Simulation summary

Within r²SCAN ΔSCF on r²SCAN+rVV10 geometries, a C atom (bonded to H and 2 C, and to Ru of the surface; one of 4 alike) of intact adsorbed benzotriazole on clean (110) surface of RuAl (1.00 nm⁻² coverage) (remark: its lab check passed, but had no case like this) is found to have a C 1s core-electron binding energy (CEBE) from EF on a scale anchored to one measured line of 284.40 eV.
The reaction Mo(CO)6 → MoC6O6* (in which the surface's Si-O bond parts) on dried amorphous SiO2, with strained, exposed Si and 1.4 free OH per nm² (1.45 nm² cell) was studied in optB88-vdW//r²SCAN+rVV10 (remark: not checked against measurements; one patch of a glass that a learned potential made; the slab has a lower form), where its reaction energy before product desorption, relative to the separated reactants equals -0.25 eV.
Within binary-encounter-Bethe (BEB) theory on Hartree-Fock orbitals with an ωB97M-V threshold, gaseous Ga(CF3)2 (name: bis(trifluoromethyl)gallium) (remark: not checked against measurements) is found to have a total electron-impact ionization cross section at 10 eV of 0.0674 Å², a total electron-impact ionization cross section at 12 eV of 0.229 Å², a total electron-impact ionization cross section at 15 eV of 0.566 Å², a total electron-impact ionization cross section at 20 eV of 1.45 Å², a total electron-impact ionization cross section at 30 eV of 4.45 Å² and a total electron-impact ionization cross section at 50 eV of 8.21 Å².
Within r²SCAN-D4/SMD//B3LYP-D4, the aqueous oxidation of the Si-Si bond of Si(OH)3-SiH3 (a cluster model of silicon) by H2O2 with H3O⁺ (extra explicit H2O: 3, etchant: 1 M and preassociated, oxidation: multistep) (remark: this method missed its lab check) is found to have a ΔG(separated reactants → reactant complex) at 25 °C of 9.2 kJ mol⁻¹, a G_rel of the 1st TS (Si–O formation with 2-fold H transfer, 25 °C, separated reactants as reference) of 60.9 kJ mol⁻¹, a G_rel of the intermediate (adduct, 25 °C, separated reactants as reference) of 50.8 kJ mol⁻¹, a ΔG(isolated reactants → TS2) at 25 °C (Si-O formation, Si-Si and O-O cleavage and 2 H transfers in TS2) of 48.0 kJ mol⁻¹ and a free energy of the product complex with respect to the isolated reactants at 25 °C of -538.5 kJ mol⁻¹.